hybrid DFT (HSE06) gives a neutral Sn vacancy in Y4SnPTe2 (space group P2/m) (32-atom cell) an electronic density of states near the Fermi level (within about 0.4 eV) of 0.333 states/eV per atom.

DFT (LDA) gives SnSi4C2Ge3 (space group Cm) an electronic density of states near the Fermi level (within about 0.4 eV) of 0.144 states/eV per atom.

DFT (r2SCAN) predicts that Mg3YLu2Ir2Au (space group Amm2) has an electronic density of states near the Fermi level (within about 0.4 eV) of 0.543 states/eV per atom and a ΔE_mix vs. P-62m Mg3Y3Ir2Au and P-62m Mg3Lu3Ir2Au of 0.691 meV atom⁻¹.

DFT-PBEsol gives Ag substituting for Si in Ti5Si3 (space group P63/mcm) (1 in 12) an electronic density of states near the Fermi level (within about 0.4 eV) of 0.768 states/eV per atom.

DFT (r2SCAN) gives monoclinic NiPt2Co6 (space group C2/m, No. 12) an electronic density of states near the Fermi level (within about 0.4 eV) of 0.866 states/eV per atom, a DOS spin polarization near E_F of -71.82 % and a maximum spin magnetic moment on a single atom of 1.952 Bohr magnetons.

OFR2 predicts that a neutral vacant Se site (Va_Se) (site 2 of 8) in trigonal ordered Ta0.5Nb0.5WSe4 (space group P3m1, No. 156) (simulation box of 36 atoms) has an electronic density of states near the Fermi level (within about 0.4 eV) of 0.408 states/eV per atom.

hybrid DFT (HSE06) predicts that triclinic Zr15C10N2O3 (space group P-1, No. 2) (well-separated dopants) has an electronic density of states near the Fermi level (within about 0.4 eV) of 0.239 states/eV per atom.

hybrid DFT (HSE06) predicts that a neutral vacant Fe site (Va_Fe) in tetragonal ordered Zr0.25Ti0.75Fe (space group P4/mmm, No. 123) (simulation box of 32 atoms) has an electronic density of states near the Fermi level (within about 0.4 eV) of 0.202 states/eV per atom.

DFT-PBEsol predicts that Sb replacing Se (Sb_Se) (next to 1 Ta and 2 W) in a sheet of WTaS2Se2 (1 of 12 replaced) has an electronic density of states near the Fermi level (within about 0.4 eV) of 0.454 states/eV per atom.

DFT-PBEsol predicts that a neutral vacant Ga site (Va_Ga) in orthorhombic Ga2Ta4N (space group Pbam, No. 55) (simulation box of 28 atoms) has an electronic density of states near the Fermi level (within about 0.4 eV) of 0.513 states/eV per atom.

hybrid DFT (HSE06) gives Cd replacing Ga (Cd_Ga) in hexagonal GaPtSr (space group P-6m2, No. 187) (1 of 8 replaced) an electronic density of states near the Fermi level (within about 0.4 eV) of 0.447 states/eV per atom.

DFT (r2SCAN) gives Al substituting for Ti in CaTi2O4 (space group Cmcm) (1 in 12) an electronic density of states near the Fermi level (within about 0.4 eV) of 0.383 states/eV per atom.

SCAN gives tetragonal Ru2Ca2BC (space group P4mm, No. 99) an electronic density of states near the Fermi level (within about 0.4 eV) of 0.630 states/eV per atom.

DFT-PBEsol predicts that Ta replacing Re (Ta_Re) in a sheet of ReZrS4 (1 of 6 replaced) has an electronic density of states near the Fermi level (within about 0.4 eV) of 0.379 states/eV per atom.

DFT-PBEsol predicts that a neutral Sr self-interstitial (Sr_i) in tetragonal Ru2SrGeAs (space group I4mm, No. 107) (simulation box of 25 atoms) has an electronic density of states near the Fermi level (within about 0.4 eV) of 0.409 states/eV per atom.

MS0 predicts that S substituting for N in MgZr3N (space group Pmmm) (1 in 6) has an electronic density of states near the Fermi level (within about 0.4 eV) of 0.629 states/eV per atom.